At the mBEEF level, Ti substituting for W in beta-WB (Cmcm) (1 in 14) shows a density of states within about 0.4 eV of the Fermi energy of 0.363 states/eV per atom. According to SCAN+rVV10, a Ga-for-Mg substitution (Ga_Mg) in hexagonal MgCuP (No. 194) (Ga doping level: 12.5%) has a density of states within about 0.4 eV of the Fermi energy of 0.152 states/eV per atom. At the HSE06 level, cubic Pd₃Bi₂S₂ (No. 199) shows a density of states within about 0.4 eV of the Fermi energy of 0.201 states/eV per atom. According to r2SCAN, tetragonal TiIrCo₂ (No. 123) has a density of states within about 0.4 eV of the Fermi energy of 0.994 states/eV per atom. According to r2SCAN+rVV10, HfW2RuO8 (Cmm2) has a density of states within about 0.4 eV of the Fermi energy of 0.324 states/eV per atom. At the PBEsol level, In substituting for Pd (next to 8 Pd and 4 Sc) in LaScPd6 (P4/mmm) (1 in 24) shows a density of states within about 0.4 eV of the Fermi energy of 0.243 states/eV per atom. At the HSE06 level, the neutral In self-interstitial (Inᵢ) in trigonal Y₃IrPtAgIn₃ (No. 143) (supercell size: 27 atoms) shows a density of states within about 0.4 eV of the Fermi energy of 0.408 states/eV per atom. According to r2SCAN, a Bi-for-Sb substitution (Bi_Sb) (4-fold site) in tetragonal Sr₂MnRh₄Sb₃ (No. 115) (Bi doping level: 16.7%) (remark: not the ground state) has a density of states within about 0.4 eV of the Fermi energy of 0.607 states/eV per atom, an electron spin polarization in an energy window around EF of -5.06 %, a total spin magnetic moment of the cell of 8.301 Bohr magnetons and a largest atomic spin magnetic moment of 4.228 Bohr magnetons. At the HSE03+SOC level, a Nb-for-Sc substitution (Nb_Sc) (site 1 of 3) in monoclinic Sc₃Zr (No. 12) (1 in every 24 substituted) shows a density of states within about 0.4 eV of the Fermi energy of 1.260 states/eV per atom. According to PBEsol, a neutral missing Ni atom (v_Ni) in tetragonal Mg₂NiAu₄ (No. 139) (supercell size: 28 atoms) has a density of states within about 0.4 eV of the Fermi energy of 0.362 states/eV per atom. At the r2SCAN level, an In-for-Pt substitution (In_Pt) in MoPt2-type WPt₂ (In doping level: 25%) shows a density of states within about 0.4 eV of the Fermi energy of 0.607 states/eV per atom. According to PBEsol, orthorhombic ordered Ba₀.₅Sr₀.₅CdHg (No. 44) has a density of states within about 0.4 eV of the Fermi energy of 0.660 states/eV per atom and a formation energy referenced to the F4̄3m phases of BaSrHg₄ and BaSrCd₄ of -14.20 meV per atom.